Computed values

compound, space group, system, method, remark, bulk modulus K [GPa], experiment
PtH (platinum monohydride), No. 225, -, AM05, doubtful: the cell is unstable against strain in DFT, 254, -
ordered AlP0.8As0.2, No. 82, -, PET-OMat-S+D3(BJ) (machine-learned potential), -, 85, -
MnFeNi2, No. 65, -, MEAM (force field), -, 169, -
Sn2Si4C5Ge, No. 156, -, PET-OMat-S (machine-learned potential), -, 138, -
MnFeAl2, P4/mmm, -, PET-OMat-S (machine-learned potential), -, 141, -
ZnSnN2 (zinc tin nitride), No. 156, -, PET-OMat-S (machine-learned potential), -, 124, -
Fe2NiCu2, No. 71, -, SevenNet-0 (machine-learned potential), -, 156, -
HfSiC2, R3m, -, PET-OMat-S (machine-learned potential), doubtful: the cell is unstable against strain in DFT, 160, -
TiNb3Ru8Al4, No. 166, -, PET-OMat-S (machine-learned potential), -, 219, -
akimotoite (magnesium metasilicate), -, -, MACE-MPA-0 (machine-learned potential), -, 191, "bulk modulus = 212 GPa (ilmenite, adiabatic)"
LiInSe2 (LISe), No. 156, -, DFT-PBEsol, -, 31, -
MoRu2Al, No. 225, on the lattice of NbRu2Al, PET-OMat-S (machine-learned potential), -, 192, -